Calculated properties

GGA-PBEsol run on AgFeO2 (C2/m), on the lattice of NaFeO2 finished: D(E) averaged from about 0.4 eV below to about 0.4 eV above E_F = 0.736 states/eV per atom, maximum local spin moment = 3.150 Bohr magnetons
GFN1-xTB (tight binding) run on monoclinic PbSi₅C₂Ge₄ (Pm), at the lattice parameters of SnSi₅C₂Ge₄ finished: D(E) averaged from about 0.4 eV below to about 0.4 eV above E_F = 0.280 states/eV per atom
rev-vdW-DF2 run on triclinic ordered W₀.₂₅Mo₀.₇₅N (P1̄) finished: D(E) averaged from about 0.4 eV below to about 0.4 eV above E_F = 0.439 states/eV per atom
GGA-PBEsol run on hexagonal ZrWN₂ (P6̄), under biaxial strain of -3% in the (0001) plane, other dimensions fixed finished: D(E) averaged from about 0.4 eV below to about 0.4 eV above E_F = 0.145 states/eV per atom, strain energy E_s = 49.20 meV per atom, average in-plane stress (tensile positive) = -24.27 GPa
WC run on rhombohedral Rb₄Au₇Sn₂ (R3̄m), (112̄0) plane strained biaxially by +1.5% finished: D(E) averaged from about 0.4 eV below to about 0.4 eV above E_F = 0.227 states/eV per atom, strain energy E_s = 1.535 meV per atom, average in-plane stress (tensile positive) = 0.589 GPa
GGA-PBEsol run on monoclinic Nd₂Ru₃Fe₃Si₄ (P2/m) finished: D(E) averaged from about 0.4 eV below to about 0.4 eV above E_F = 1.706 states/eV per atom, spin polarisation in the vicinity of the Fermi level = 31.71 %, maximum local spin moment = 2.834 Bohr magnetons
RPBE run on trigonal WSiC₂ (P3m1) finished: D(E) averaged from about 0.4 eV below to about 0.4 eV above E_F = 0.332 states/eV per atom
GGA-PBEsol run on cubic CuCo₅S₈ (F4̄3m), under biaxial strain of +1% in the (111) plane, other dimensions fixed finished: D(E) averaged from about 0.4 eV below to about 0.4 eV above E_F = 0.574 states/eV per atom, strain energy E_s = 2.602 meV per atom, average in-plane stress (tensile positive) = 2.996 GPa
rev-vdW-DF2 run on trigonal VMoSeTe₃ (P3̄m1) finished: D(E) averaged from about 0.4 eV below to about 0.4 eV above E_F = 0.359 states/eV per atom, spin polarisation in the vicinity of the Fermi level = -17.03 %, maximum local spin moment = 0.794 Bohr magnetons
r2SCAN+D3(BJ) run on trigonal ordered Hf₀.₂Ti₀.₈S₀.₆Se₁.₄ (P3m1), (0001) plane strained biaxially by -1.2% finished: D(E) averaged from about 0.4 eV below to about 0.4 eV above E_F = 0.192 states/eV per atom, strain energy E_s = 3.494 meV per atom, average in-plane stress (tensile positive) = -1.920 GPa
rVV10 run on monoclinic PdNi₇Ge₄Si₄ (Pm), (001) plane strained biaxially by +1.5% finished: D(E) averaged from about 0.4 eV below to about 0.4 eV above E_F = 0.339 states/eV per atom
GGA-PBEsol run on Fe₂AlO₄ spinel, (111) plane strained biaxially by -1.5% finished: D(E) averaged from about 0.4 eV below to about 0.4 eV above E_F = 0.469 states/eV per atom, spin polarisation in the vicinity of the Fermi level = -58.61 %, maximum local spin moment = 3.854 Bohr magnetons, strain energy E_s = 4.667 meV per atom, average in-plane stress (tensile positive) = -4.803 GPa
PBE+D3(BJ)-ATM run on orthorhombic ordered Mg₇Al₀.₅Ga₀.₅ (Amm2) finished: D(E) averaged from about 0.4 eV below to about 0.4 eV above E_F = 0.390 states/eV per atom
r²SCAN run on In3Al3N4P2 (P3m1), at 9 GPa finished: D(E) averaged from about 0.4 eV below to about 0.4 eV above E_F = 0.068 states/eV per atom
r²SCAN run on monoclinic ordered Zr₀.₂₅Ti₀.₇₅Si (P2₁/m), +1.5% axial strain in the [010] direction (remark: doubtful: the average over energy may be far from the value at the Fermi level itself, and can even change the other way) finished: D(E) averaged from about 0.4 eV below to about 0.4 eV above E_F = 0.360 states/eV per atom
GGA-PBEsol run on tetragonal LuMnHg₂ (P4/mmm), (100) plane strained biaxially by +2% finished: D(E) averaged from about 0.4 eV below to about 0.4 eV above E_F = 0.691 states/eV per atom, maximum local spin moment = 3.792 Bohr magnetons, strain energy E_s = 4.645 meV per atom, average in-plane stress (tensile positive) = 1.634 GPa
AM05 run on monoclinic Pd₃Bi₂Se₂ (C2/m) finished: D(E) averaged from about 0.4 eV below to about 0.4 eV above E_F = 0.338 states/eV per atom
r²SCAN run on V5B2Si (I4/mcm), +1.2% uniaxial strain along [100] finished: D(E) averaged from about 0.4 eV below to about 0.4 eV above E_F = 0.436 states/eV per atom, strain energy E_s = 2.261 meV per atom, tension-positive uniaxial stress = 5.392 GPa
PBE+D3(BJ) run on monoclinic ordered SnS₁.₂₅Te₀.₇₅ (Cm), (100) plane strained biaxially by -1.5% finished: D(E) averaged from about 0.4 eV below to about 0.4 eV above E_F = 0.207 states/eV per atom, strain energy E_s = 4.173 meV per atom, average in-plane stress (tensile positive) = -1.599 GPa
GGA-PBEsol run on titanium aluminum carbide 312 MAX phase finished: D(E) averaged from about 0.4 eV below to about 0.4 eV above E_F = 0.323 states/eV per atom, modulus of rigidity (Hill average) = 135.4 GPa, VRH Young's modulus = 320.2 GPa, second-order elastic constant C11 = 374.6 GPa, second-order elastic constant C12 = 80.95 GPa, second-order elastic constant C13 = 74.25 GPa [experiment: shear modulus = 124 GPa, Young's modulus = 289 GPa (MAX phase)]
GGA-PBEsol run on monoclinic MnFe₂ (C2/m), (010) plane strained biaxially by -0.8% finished: D(E) averaged from about 0.4 eV below to about 0.4 eV above E_F = 1.175 states/eV per atom, maximum local spin moment = 1.389 Bohr magnetons, strain energy E_s = 1.439 meV per atom, average in-plane stress (tensile positive) = -2.679 GPa
r2SCAN+rVV10 run on orthorhombic TiMo₃S₄Se₄ (Pmm2), (010) plane strained biaxially by +2% (remark: doubtful: the average over energy may be far from the value at the Fermi level itself, and can even change the other way) finished: D(E) averaged from about 0.4 eV below to about 0.4 eV above E_F = 0.294 states/eV per atom
GGA-PBE run on cubic MnAu (Pm3̄m) finished: D(E) averaged from about 0.4 eV below to about 0.4 eV above E_F = 0.559 states/eV per atom, maximum local spin moment = 4.131 Bohr magnetons [experiment: MnAu (body-centred tetragonal, c/a < 1, P4/mmm): ordered moment = 4.2 μB (for Mn)]
r²SCAN run on hexagonal Ta₃C₂Si (P6₃/mmc), (0001) plane strained biaxially by -0.5% finished: D(E) averaged from about 0.4 eV below to about 0.4 eV above E_F = 0.432 states/eV per atom, strain energy E_s = 0.360 meV per atom, average in-plane stress (tensile positive) = -1.419 GPa
PBE+D3(BJ) run on orthorhombic TaWMo₂Se₈ (Pmm2), under biaxial strain of +3% in the (010) plane, other dimensions fixed (remark: doubtful) finished: D(E) averaged from about 0.4 eV below to about 0.4 eV above E_F = 0.261 states/eV per atom
GGA-PBEsol run on hexagonal Mo₂Ni₃P (P6₃/mmc), (101̄0) plane strained biaxially by -2.25% finished: D(E) averaged from about 0.4 eV below to about 0.4 eV above E_F = 0.813 states/eV per atom, strain energy E_s = 21.07 meV per atom
rSCAN run on monoclinic Ta₃CN₂ (C2/m) finished: D(E) averaged from about 0.4 eV below to about 0.4 eV above E_F = 0.342 states/eV per atom
DFT-LDA run on tetragonal CuSn₅O₆ (P4mm), under biaxial strain of +2.4% in the (001) plane, other dimensions fixed finished: D(E) averaged from about 0.4 eV below to about 0.4 eV above E_F = 0.162 states/eV per atom, strain energy E_s = 12.39 meV per atom, average in-plane stress (tensile positive) = 4.830 GPa
LAK run on tetragonal TiVO₄ (P4̄2₁m), (001) plane strained biaxially by +0.5% finished: D(E) averaged from about 0.4 eV below to about 0.4 eV above E_F = 0.241 states/eV per atom, spin polarisation in the vicinity of the Fermi level = 99.37 %, maximum local spin moment = 0.989 Bohr magnetons
r²SCAN run on CuAu-I-type MnNi, P = 6 GPa (remark: doubtful: the run may have ended in a false, metastable or unconverged electronic or spin state) finished: D(E) averaged from about 0.4 eV below to about 0.4 eV above E_F = 0.583 states/eV per atom, maximum local spin moment = 3.628 Bohr magnetons
vdW-DF-cx run on Ti3MoS8 (P-6m2), on the lattice of W3MoS8 finished: D(E) averaged from about 0.4 eV below to about 0.4 eV above E_F = 0.274 states/eV per atom
optB88-vdW run on orthorhombic FeCoPt₂ (Cmmm) finished: D(E) averaged from about 0.4 eV below to about 0.4 eV above E_F = 1.001 states/eV per atom, spin polarisation in the vicinity of the Fermi level = -48.97 %, maximum local spin moment = 2.949 Bohr magnetons